Q: What does DFT (PBEsol) give for Ta<sub>6</sub>WMo<sub>5</sub> (Immm) (remark: without LO-TO splitting)?
A: The highest-frequency Γ mode without LO–TO splitting is 240 cm-1.

Task: estimate the SevenNet-l3i5 (machine-learned potential) result for Zr<sub>8</sub>C<sub>4</sub>N (P-4m2).
Answer: volume per atom 16.0 Å³/atom

Q: What does rigid-ion Morse (force field) give for CaZnGe<sub>2</sub>O<sub>6</sub> (R-3)?
A: The elastic stiffness c44 is 31.41 GPa, the Poisson's ratio (Voigt–Reuss–Hill average) is 0.276, the polycrystalline P-wave velocity is 6.504 km/s, the speed of sound (shear waves, polycrystal) is 3.617 km/s and the Debye temperature from elastic constants is 519.0 K.

Task: estimate the PET-OMat-S (machine-learned potential) result for SrMg<sub>5</sub>P<sub>4</sub> (P-3m1) (+0.75% shear strain between [11-20] and [0001]).
Answer: strain energy 0.125 meV/atom and σ<sub>shear</sub> 0.251 GPa

Q: What does rVV10 give for MgMnSi (P4/nmm) (+1.2% uniaxial strain along [001])?
A: The strain energy is 0.951 meV/atom and the stress along the uniaxial loading direction (positive for tension) is 1.641 GPa.

Task: estimate the SOGGA11 result for YPo (Fm-3m).
Answer: DOS within ~0.2 eV of E<sub>F</sub> 0.652 states/eV per atom and average Fermi velocity 7.162 10⁵ m/s

Q: What does rev-vdW-DF2 give for HfZr<sub>2</sub>NbTe<sub>8</sub> (C2/m)?
A: The volume per atom is 28.7 Å³/atom.

Task: estimate the DFT (PBEsol) result for Cu<sub>3</sub>IrGa<sub>8</sub> (Pm-3m).
Answer: polycrystalline P-wave velocity 4.183 km/s, speed of sound (shear waves, polycrystal) 1.961 km/s and Debye temperature from elastic constants 260.6 K